Computed values

Crystal, Case, Theory, Remark, s-orbital spin population in the atom's PAW sphere [electrons], l = 1 projected spin population in the atom's PAW augmentation sphere [electrons], n_d↑ − n_d↓ in the atom's PAW sphere [electrons]
amorphous InGaZnO4 of low density (5.53 g/cm³), "In atom (neighbours O at 2.15, 2.15, 2.18, 2.22, 2.30 and 2.45 Å; H at 2.15 Å; nearest metal Zn at 2.93 Å; 2.15 Å from the defect) at interstitial H (charge 0; as H on metal; nearest metals Zn at 1.8 Å, In at 2.2 Å, In at 3.0 Å, Zn at 3.1 Å and Zn at 3.3 Å)", LAK on r2SCAN geometries, a learned potential made the glass; the structure isn't a minimum in HSE06; this form is never the stable one in HSE06, -0.006, -0.001, 0.006